Simulation summary

HSE06 run on Cd1 Mg1 Se4 Zn2 (space group P-42m) (remark: doubtful: it includes the strain energy of another functional's geometry) finished: formation energy referenced to the P-43m phases of CdZn3Se4 and CdMg3Se4 = 4.450 meV/atom